According to B3LYP, Nb₂LuLaS₈ (I-4, No. 82) (remark: doubtful: it includes the strain energy of another functional's geometry) has a ΔH_mix relative to LaNbS₄ (I41/a) and LuNbS₄ (I41/a) of 9.407 meV atom⁻¹.